DFT results

Rb3Pm2ScTe6 [C2/m] | hybrid DFT (HSE06) (remark: 4f levels left out) | theoretical band-gap energy 1.80 eV
RbTlSiS3 [C2/m] | r²SCAN+rVV10 | ΔE_hull 0.0 meV per atom | atomisation energy per atom 3.89 eV atom⁻¹ | D_calc 4.14 g/cc | formation energy E_f calculated with spin–orbit coupling (SOC) -0.990 eV atom⁻¹